r2SCAN run on amorphous InGaZnO4, O atom (bonded to 3 In; 2.62 Å from the defect) at interstitial H (charge +1; as a hydroxyl; nearest metals Ga at 2.5 Å, In at 2.7 Å, In at 2.8 Å, Ga at 3.1 Å and In at 3.1 Å) (remark: not checked against measurements; a learned potential made the glass; without the cell's charged background, about 0.2 eV higher per unit of positive charge; with the core hole its sign may differ) finished: ΔE_B(O 1s, initial state) with respect to the pristine-film O average = -0.37 eV, ΔE_B(O 1s, initial state) with respect to the same site in the defect-free cell = 0.16 eV